ωB97X-D3(BJ) predicts that gaseous InFI2 (name: fluorodiiodoindium) has an ω<sub>harm</sub> (mode 1 of 6, numbered by increasing wavenumber) of 49 cm-1, an ω<sub>harm</sub> (mode 2 of 6, numbered by increasing wavenumber) of 96 cm-1, an ω<sub>harm</sub> (mode 3 of 6, numbered by increasing wavenumber) of 113 cm-1, an ω<sub>harm</sub> (mode 4 of 6, numbered by increasing wavenumber) of 195 cm-1, an ω<sub>harm</sub> (mode 5 of 6, numbered by increasing wavenumber) of 270 cm-1 and an ω<sub>harm</sub> (mode 6 of 6, numbered by increasing wavenumber) of 605 cm-1.
LAK on r²SCAN geometries gives an O atom (bonded to 1 In and 2 Zn; 3.13 Å from the defect) at an O vacancy (charge +2; the missing O was bonded to 3 In and 1 Ga; nearest metals In at 2.2 Å, Ga at 2.2 Å, In at 2.4 Å, In at 2.9 Å and Zn at 3.5 Å) in InGaZnO<sub>4</sub> in the amorphous state (remark: such values missed their lab check; a learned potential made the glass) an electric quadrupole coupling constant C_Q of the O-17 nucleus of -3.01 MHz.
optB88-vdW//rev-vdW-DF2 gives the reaction MoO2(acac)2(g) + chd(g) → Mo(s) + C6H6(g) + 4 CH3CHO(g) + 2 CO(g) (acac: acetylacetonate, chd: 1,3-cyclohexadiene) (remark: this method missed its lab check, putting depositions too far uphill) an electronic contribution to the reaction energy of 5.36 eV, a reaction free energy ΔG(T = 200 °C, p<sub>i</sub> = 1 bar for each gas) of 0.96 eV, a reaction free energy ΔG(T = 300 °C, p<sub>i</sub> = 1 bar for each gas) of 0.13 eV and a reaction free energy ΔG(T = 400 °C, p<sub>i</sub> = 1 bar for each gas) of -0.69 eV.
ωB97M-V//ωB97X-D3(BJ) predicts that the gas-phase dissociation Ni(MeCp)(OH)⁺ → Ni(OH) + MeCp⁺ (remark: not checked against measurements; spin-contaminated; a ground state's spin is unsure) has an energy of dissociation at 0 K of 3.52 eV.
PBEsol predicts that Sb<sub>Fe</sub> in bcc Fe has a solute local moment of 0.0 μB and a ΔM<sub>tot</sub> (defective minus pristine cell) of -2.8 μB.
HSE06-D3(BJ)//r²SCAN+rVV10 gives the reaction [CHO2]* + Hf(NMe2)4 → NMe2* + [CHO2]Hf(NMe2)3 (Hf(NMe2)4 = tetrakis(dimethylamido)hafnium) at a full inhibitor layer of HCOOH (bound by HCOOH + OH* → CHO2* + H2O; 4.1 per nm²), less one molecule per cell, on non-crystalline SiO<sub>2</sub> with 4.1 surface OH groups per square nanometer (cell footprint 1.45 nm²) (remark: not checked against measurements; one patch of a glass that a learned potential made; the slab has a lower form) a final-state energy with products adsorbed, relative to reactants at infinite separation of -1.59 eV and a ΔE<sub>rxn</sub> (separated reactants → separated products) of -0.89 eV.
HSE06 on r²SCAN+rVV10 geometries gives hexagonal 4H-CaTiO<sub>3</sub> (sp. gr. P31c, zero applied stress) (remark: not checked against measurements; the 4H hexagonal cell's phonons weren't tested) a calculated band gap of 4.46 eV.
r²SCAN with HSE06 band edges predicts that As<sub>O</sub> in tetragonal PbTiO<sub>3</sub> (substitutional 1b site bonded to 1 Ti, mean bond length at the site 1.76 Å, chemical-potential limit that minimises the formation energy, μ_As − μ_As(elemental) = -0.01 eV, μ_O − μ_O(elemental) = -2.51 eV) (remark: not checked against measurements) has a defect formation energy ΔH<sub>D</sub>,q (q = +4, E<sub>F</sub> = E<sub>V</sub>) of -1.47 eV, a defect formation energy ΔH<sub>D</sub>,q (q = +3, E<sub>F</sub> = E<sub>V</sub>) of -0.47 eV, a defect formation energy ΔH<sub>D</sub>,q (q = +2, E<sub>F</sub> = E<sub>V</sub>) of 1.28 eV, a defect formation energy ΔH<sub>D</sub>,q (q = +1, E<sub>F</sub> = E<sub>V</sub>) of 2.43 eV, a defect formation energy ΔH<sub>D</sub>,q (q = 0, E<sub>F</sub> = E<sub>V</sub>) of 3.93 eV and a defect formation energy ΔH<sub>D</sub>,q (q = -1, E<sub>F</sub> = E<sub>V</sub>) of 5.43 eV.